Calculated properties

Compound	Case	Functional	Remark	one-third of the trace of the ¹⁷O hyperfine tensor [MHz]	¹⁷O hyperfine principal value (smallest in magnitude) [MHz]	¹⁷O hyperfine coupling A$_{yy}$ (intermediate-magnitude principal value) [MHz]	Largest-magnitude ¹⁷O A-tensor principal component [MHz]
a-InGaZnO$_{4}$	O atom (neighbours Ga at 1.88 Å (which has 4 O), Zn at 1.98 Å (4 O), Zn at 2.05 Å (3 O), In at 2.42 Å (5 O); 2.87 Å from the defect) at an O vacancy (charge +1; the missing O was bonded to 1 In and 3 Zn; nearest metals Zn at 1.9 Å, Zn at 2.1 Å, In at 2.1 Å, Zn at 2.5 Å and Ga at 3.3 Å)	r²SCAN	not checked against measurements; a learned potential made the glass; it may ionize in a larger cell; this form is never the stable one in HSE06	-138	-130	-130	-154